subsurface interstitial C under the Si-terminated CoSi2(111) surface, 2.0 C atoms/nm², most stable site 2.58 to 5.16 Å deep; BEEF-vdW on rescaled rev-vdW-DF2 geometries (remark: the same calculation in rev-vdW-DF2 missed its lab check on pure metals; the thin clean slab is slightly more stable with its upper planes slid; a whole plane shifted sideways, so it may depend on the slab's size; metastable, as a structure with a displaced host atom lies lower); absorption energy (C referenced to gas-phase CH$_4$ − 2 H$_2$, negative = exothermic) 3.91 eV; ΔE vs. C(ads) 0.64 eV
bixbyite indium oxide (space group Ia$\bar{3}$), v$_\text{In}$–Mg$_\text{In}$ center, charge -1, spin 1/2, on the In site with 6 O at a mean 2.18 Å and the In site with 6 O at a mean 2.19 Å, about C1 symmetry, nucleus: In with 6 O at 2.14 to 2.42 Å, 3.28 Å from the atom with the most spin; HSE06; indium-115 quadrupole coupling constant eQV_zz/h 207 MHz; asymmetry of the EFG tensor 0.42; Voronoi spin population of the atom -0.001 electrons; site-projected net spin of s character (PAW sphere) -0.001 electrons; p-projected spin magnetization within the atom's PAW sphere -0.001 electrons; N$_d$↑ − N$_d$↓ in the atom's PAW sphere 0.001 electrons